Computed values

compound & symmetry & system & method & remark & result \\
\hline
NH/Al$_{3}$Ti(110) adlayer system with Al termination & - & 1.4 nm² cell & optB88-vdW//rev-vdW-DF2 & not checked against measurements & adlayer formation energy per adsorbate at 0.7/nm², with gaseous NH$_{3}$ and H$_{2}$ as reference states -1.20 eV; adlayer formation energy per adsorbate at 2.1/nm², with gaseous NH$_{3}$ and H$_{2}$ as reference states -1.24 eV; adlayer formation energy per adsorbate at 4.3/nm², with gaseous NH$_{3}$ and H$_{2}$ as reference states -1.12 eV; adlayer formation energy per adsorbate at 12.9/nm², with gaseous NH$_{3}$ and H$_{2}$ as reference states -0.96 eV \\
ion-pair production in the gas phase (e + SnF$_{3}$(NH$_{2}$) → NH$_{2}$⁺ + SnF$_{3}$⁻ + e) & - & - & r²SCAN-D4//ωB97X-D3(BJ) & not checked against measurements & thermochemical threshold at 0 K 9.96 eV \\
the reaction Mo(CO)5* → Mo(CO)4* + CO* on Mo(111) & - & - & rev-vdW-DF2 & - & Mo–C distance in the transition state, breaking bond 2.75 Å; absolute value of the transition-state imaginary frequency, frozen slab 68 cm-1; net adsorbate charge at the transition state from Bader analysis -2.92 e; ZPE difference between transition state and initial state 0.03 eV \\
wurtzite-structure Al$_{0.75}$Sc$_{0.25}$N with 16.7% of its cation sites occupied by La & - & (0001) film at 0% biaxial strain, one quasi-random Al28Sc12La8N48 cell, lowest unconstrained path found for polarization reversal in 48 formula units & HSE06 on r²SCAN+rVV10 geometries & not checked against measurements & barrier height for polarization switching 22.7 meV per formula unit \\
isolated neutral V–In atom pair & - & lowest electronic state found, relative to the separate atoms & scalar-relativistic MP2 & not checked against measurements & potential energy of interaction with the atoms 0.7 Å apart 588.1 eV; potential energy of interaction with the atoms 0.8 Å apart 354.6 eV; potential energy of interaction with the atoms 0.9 Å apart 225.1 eV; potential energy of interaction with the atoms 1 Å apart 147.9 eV; potential energy of interaction with the atoms 1.1 Å apart 99.12 eV; potential energy of interaction with the atoms 1.2 Å apart 67.08 eV \\
GaN(0001), with OH on three in four of the top Ga atoms and H2O on the rest & - & reaction O-H* + SiMe3(NMe2) → O-SiMe3* + HNMe2 (first ligand exchange), 1.05 nm² cell & r²SCAN+rVV10 & not checked against measurements; the polar slab has an unscreened field & precursor-state adsorption energy before reaction (negative = bound) -0.66 eV; net reaction energy including product desorption, from separated reactants to separated products -0.62 eV; reaction energy from separated reactants to adsorbed products, before desorption -0.96 eV; E$_{des}$ of the gaseous product 0.34 eV \\
clean amorphous InGaZnO$_{4}$ surface & - & etch step *InF + HF(g) → *InF-F + H (on 1 O) (HF splitting its H-F bond; once the site has reacted with 1 HF), at a site with one In that starts bonded to O at 1.98, O at 2.07, O at 2.15, O at 2.56 and F at 2.09 Å, 1.16 nm² cell & r²SCAN+rVV10 & one patch of a glass that a learned potential made & E$_{HOMO}$ (slab, before reaction, vs. vacuum) -6.80 eV; pre-reaction lowest unoccupied energy level of the slab with respect to vacuum -5.05 eV; out-of-plane dipole change per cell with the reaction products still adsorbed (relative to the surface before reaction, positive outwards) -0.03 e Å \\
rhombohedral Mg2 Ni3 P1 & R$\bar{3}$m & r2SCAN structure & PBEsol + Boltzmann transport with a constant mean free path & the same calculation in r2SCAN missed its lab check; so anisotropic that a polycrystal's value can lie far from the mean & normal Hall coefficient at 295 K (low field along a, negative for n-type conduction) -2.49 ×10⁻¹⁰ m³/C; R$_{H}$ (ordinary, B → 0, B ∥ c, T = 295 K, negative if electron-like) -4.91 ×10⁻¹⁰ m³/C; direction-averaged ordinary low-field Hall coefficient R$_{H}$ at 295 K (negative for electrons) -3.30 ×10⁻¹⁰ m³/C \\
amorphous TiO$_{2}$ with 4.1 OH/nm² & - & reaction Mo(cht)(CO)3 → Mo(cht)(CO)2* + CO (Mo(cht)(CO)3 = tricarbonyl(cycloheptatriene)molybdenum), 1.46 nm² cell, gas at 10 Pa & transition-state theory on rev-vdW-DF2//r²SCAN+rVV10 & this method missed its lab check on sticking probabilities; one patch of a glass that a learned potential made; with estimated vibrations & log10 of the net turnover frequency in s⁻¹ at 150 °C, neglecting competing reactions -11.4; log10 of the net turnover frequency in s⁻¹ at 250 °C, neglecting competing reactions -9.6; log10 of the net turnover frequency in s⁻¹ at 350 °C, neglecting competing reactions -8.3; log10 of the net turnover frequency in s⁻¹ at 450 °C, neglecting competing reactions -7.4 \\
Pca2_1 ZrO$_{2}$ (111) slab in vacuum (5 cation layers) & - & polar axis c, with 1 NH3 taken up on each face per 46 Å² cell & LDA on r²SCAN+rVV10 geometries & not checked against measurements; sensitive to the arrangement of H & vacuum level of the positively polarized surface relative to the negatively polarized surface -1.29 eV \\
Ru & P63/mmc & free-standing 0.94 nm diameter [2-1-10] nanowire, 14 atoms per repeat & RPBE on rescaled r²SCAN geometries & not checked against measurements & per-atom excess energy E$_{exc}$ vs. bulk (0 K) 1.023 eV atom⁻¹; energy relative to bulk, normalised to the nominal surface area (T = 0 K) 2.80 J m⁻² \\
hexagonal Si2 Ta1 & P6$_{2}$22 & missing tantalum atom (v$_{Ta}$) & RPBE & the same calculation in r2SCAN missed its lab check on diffusion in compounds; a lower path may exist & basal-plane migration energy 4.98 eV; basal-plane diffusion activation energy Q, E$_{f}$ + E$_{m}$, stoichiometric composition at 300 °C 6.75 eV; E$_{m}$ along c 4.98 eV; c-axis diffusion activation energy Q, E$_{f}$ + E$_{m}$, stoichiometric composition at 300 °C 6.75 eV \\
reaction Cu(dmap)2* + H* → Cu(dmap)* + Hdmap* on Al-terminated θ-CuAl2(001) & - & Hdmap: 1-dimethylamino-2-propanol, dmap: 1-dimethylamino-2-propoxide & harmonic transition-state theory on RPBE//rev-vdW-DF2 & an earlier saddle may be higher & log10 k$_{fwd}$ (s⁻¹ per site, unit coverages) at 200 °C -2.7; log10 k$_{fwd}$ (s⁻¹ per site, unit coverages) at 300 °C 0.0; log10 k$_{fwd}$ (s⁻¹ per site, unit coverages) at 400 °C 1.9; lg(k$_{rev}$/s⁻¹) at 300 °C, site-normalised, unit coverages 2.0 \\
cubic Al3 Sc1 & Pm$\bar{3}$m & substitutional Pd on the Al sublattice at an anti-phase boundary on (111), with a shift of 1/2[1-10] & r²SCAN (VASP) & - & net atomic charge of Pd from Bader analysis, site nearest the fault plane -1.9 e; d$_{min}$(Pd–Al) at the site closest to the fault plane 2.745 Å; off-center displacement of Pd at the site closest to the fault plane 0.07 Å; Q$_{Bader}$(Pd), far from the fault -1.9 e; shortest nearest-neighbour distance d(Pd–Al) at a site remote from the fault 2.801 Å; Pd off-site displacement (far from the fault plane) 0.00 Å \\
Fe single atom on pristine GaSe monolayer, free-standing & - & - & r²SCAN+rVV10 & not checked against measurements & penetration barrier through the sheet from the most stable site 2.24 eV \\
isolated neutral Ge–Re atom pair & - & lowest electronic state found, classical scattering by the repulsive part of the potential, by centre-of-mass energy & scalar-relativistic CCSD(T) & not checked against measurements; less sure, as one determinant describes the pair poorly & elastic momentum-transfer cross section Q$_{m}$ at 100 eV 4.62 Å² \\
sublimation of solid Mo$_{2}$Cl$_{10}$ to gaseous Mo$_{2}$Cl$_{10}$ & - & molecular crystal, space group C2/m, 3 formula units per primitive cell & rev-vdW-DF2 & this method missed its lab check on differences between like compounds; the crystal's electronic state is unsure & change in zero-point vibrational energy (ZPVE) upon sublimation -2.1 kJ/mol \\
fcc Co & - & substitutional manganese (Mn$_{Co}$) & RPBE & this method missed its lab check & isotropic elastic dipole (positive for lattice expansion) 3.0 eV \\
the reaction (CH3)3CNH2* → CH3C(CH2)(CH3)NH2* + H* on Rh(111) & - & - & rev-vdW-DF2 & this method missed its lab check & activation energy from the adsorbed reactant 0.64 eV; transition-state energy relative to the gas-phase reactant -0.80 eV \\
OH⁺ + GeF$_{2}$ + 2e⁻ fragmentation channel of gas-phase GeF$_{2}$(OH) under electron impact & - & - & CCSD(T)//ωB97X-D3(BJ) & not checked against measurements & thermochemical threshold at 0 K 14.86 eV \\
amorphous Ga-Zn oxide (Ga:Zn = 2:1) & - & Ga atom (neighbours O at 1.83, 1.84 and 1.91 Å; H at 1.55 Å; nearest metal Zn at 3.05 Å; 1.55 Å from the defect) at an O vacancy holding two H (charge 0; as two H on metals; the missing O was bonded to 3 Ga; nearest metals Ga at 1.9 Å, Ga at 2.0 Å, Ga at 2.4 Å, Ga at 3.3 Å and Ga at 3.4 Å) & r²SCAN ΔSCF & not checked against measurements; a learned potential made the glass & core-electron binding energy shift ΔCEBE of Ga 2p from the Ga mean in the defect-free film 0.06 eV \\
amorphous In-Ga-O with In:Ga = 1:1 & - & Ga atom (with a share of the trapped electrons; neighbours O at 1.89, 1.93 and 1.96 Å; nearest metal In at 2.77 Å; 1.69 Å from the defect) at an O vacancy holding one H (charge -1; as H on metal; the missing O was bonded to 3 In and 1 Ga; nearest metals Ga at 1.7 Å, In at 1.8 Å, In at 2.5 Å, Ga at 3.6 Å and Ga at 3.7 Å) & LAK ΔSCF on r²SCAN geometries & not checked against measurements; a learned potential made the glass; metals trap two of the electrons, and in HSE06 such forms are almost never as stable as charge +1; without the cell's charged background, about 0.2 eV higher per unit of positive charge & core-electron binding energy shift ΔCEBE of Ga 2p from the Ga mean in the defect-free film -0.48 eV \\
gaseous MoOBr2 & - & name: dibromooxomolybdenum & CCSD(T)//ωB97X-D3(BJ) & not checked against measurements & vertical IE 9.08 eV; IE_ad 8.95 eV; EA (vertical) 2.11 eV; EA_adiab 2.24 eV; VDE of the anion 2.26 eV \\
gas-phase dissociative ionization e⁻ + IrMeCl2 → IrMeCl + Cl⁺ + 2 e⁻ & - & - & CCSD(T)//ωB97X-D3(BJ) & not checked against measurements; a ground state's spin is unsure & thermochemical threshold at 0 K 16.53 eV \\
the aqueous cleavage of the Si-P bond of SiH2(OH)-PH2 (a cluster model of phosphorus-doped silicon) by water & - & 3 further explicit waters, in pure water, associative path & ωB97M-V/C-PCM//B3LYP-D4 & this method missed its lab check; the change with temperature is unreliable & log10 k (Eyring, per bond, k in s⁻¹, 80 °C, pure water) -4.2; log10 k (Eyring, per bond, k in s⁻¹, 160 °C, pure water) -2.4 \\
gaseous CoH2Cl & - & name: chlorodihydridocobalt & ωB97M-V without VV10//ωB97X-D3(BJ) & a ground state's spin is unsure; a species has a lower, rearranged form & dipole moment μ 3.46 D \\
adsorbate-free Si$_{0.5}$Ge$_{0.5}$(100) with p(2×2) dimer buckling & - & reaction Ge2H6 → GeH2* + H* + GeH3* (in which further bonds part too), 1.22 nm² cell & rev-vdW-DF2//r²SCAN+rVV10 & not checked against measurements; one random arrangement of the alloy; other bonds change too & energy change of reaction from isolated reactants to adsorbed products -1.77 eV \\
isolated neutral Ru–Hg atom pair & - & lowest electronic state found, the interaction energy over the bare nuclei's repulsion & scalar-relativistic r²SCAN & not checked against measurements & interatomic screening function at 1.5 Å separation 0.000997; interatomic screening function at 1.6 Å separation 0.000710; interatomic screening function at 1.8 Å separation 0.000329; interatomic screening function at 2 Å separation 0.000137; interatomic screening function at 2.2 Å separation 4.61e-05; interatomic screening function at 2.4 Å separation -1.59e-06 \\
polar Pca2₁ ZrO$_{2}$ with cation-site fractions of 12.5% Gd and 12.5% Ta & - & stress-free, one quasi-random Zr24Gd4Ta4O64 cell, uniform polarization reversal through the tetragonal structure & r²SCAN+rVV10 & this method missed its lab check; real films switch at far lower fields & intrinsic coercive field from max. dE/dP along the path, forward switching 6.9 MV/cm; E$_{c}$ (intrinsic, max. path slope, backward) 8.2 MV/cm \\
monoclinic HfO2 & P21/c & Sn on Hf's site, net spin 1 μB at charge +1 and 0 μB at charge 0 & HISS & the host also self-traps holes; from an extrapolated curve; such barriers missed their lab check, and real ones can be far lower & non-radiative hole-capture barrier by Marcus theory, starting from charge state 0 0.09 eV \\
amorphous Ta2O5 with 4.7 OH per nm² & - & reaction O-H* + Ru(EtCp)2 → O-Ru(EtCp)* + EtCpH (Ru(EtCp)2 = bis(ethylcyclopentadienyl)ruthenium) at a full inhibitor layer of (dimethylamino)trimethylsilane (bound by SiMe3(NMe2) + H* → SiC3H9* + C2H7N; 3.9 per nm²), less one molecule per cell,, 1.27 nm² cell & HSE06-D3(BJ)//r²SCAN+rVV10 & not checked against measurements; one patch of a glass that a learned potential made; the slab has a lower form & transition-state energy referenced to the reactants at infinite separation 2.04 eV; increase in TS energy caused by the inhibitor, relative to the uninhibited surface, each at its best site 1.95 eV; energy change of reaction from isolated reactants to adsorbed products 1.38 eV; net reaction energy with reactants and products at infinite separation 2.07 eV \\
cubic Y2O3 & Ia-3 & B on O's site & DFT (r2SCAN) & may be far off, from a poor partition & Q$_{Bader}$(B), q = -2 -1.96 e; Q$_{Bader}$(B), q = -3 -2.30 e \\